DFT results

r2SCAN meta-GGA gives the iron nitride FeN (space group P6₃mc, no. 186) a site magnetic moment (max.) of 3.23 μ_B, a J_s of 0.00 T and an E(lowest non-FM order) − E(FM) of -450 meV per magnetic atom.
r2SCAN meta-GGA gives the Co-Pt compound Co₄Pt (space group I4/m, no. 87) a site magnetic moment (max.) of 2.04 μ_B, a J_s of 1.58 T, an unsigned degree of spin polarisation at E_F of 73 % and an E(lowest non-FM order) − E(FM) of 102 meV per magnetic atom.
Experimentally, MnO (Fm-3m) has an ordered moment of 5 μB (for Mn, neutron diffraction). r2SCAN meta-GGA gives the manganese oxide MnO (space group I4̄m2, no. 119) a site magnetic moment (max.) of 3.87 μ_B, a J_s of 0.00 T and an E(lowest non-FM order) − E(FM) of -276 meV per magnetic atom.
r²SCAN+rVV10 gives MnSnN2 (space group Pna21) a site magnetic moment (max.) of 3.85 μ_B, a J_s of 0.00 T and an E(lowest non-FM order) − E(FM) of -164 meV per magnetic atom.
r2SCAN meta-GGA predicts that the sodium yttrium sulfide NaY₂S₃ (space group P6₃/mmc, no. 194) has a site magnetic moment (max.) of 0.08 μ_B, a J_s of 0.04 T and an unsigned degree of spin polarisation at E_F of 29 %.
r²SCAN+U gives B₆Fe₄O₁₃ (space group Cm, no. 8) (remark: the magnetic order is undecided) a site magnetic moment (max.) of 3.30 μ_B and a J_s of 0.00 T.
r2SCAN meta-GGA predicts that AsBi₄O₄Te (space group Cmmm, no. 65) has a site magnetic moment (max.) of 0.19 μ_B, a J_s of 0.02 T and an unsigned degree of spin polarisation at E_F of 21 %.
r2SCAN meta-GGA predicts that the Co-Zn compound CoZn₃ (space group P6̄m2, no. 187) (remark: the magnetic order is undecided) has a site magnetic moment (max.) of 1.61 μ_B, a J_s of 0.00 T, an unsigned degree of spin polarisation at E_F of 0.00 % and an E(lowest non-FM order) − E(FM) of -1 meV per magnetic atom.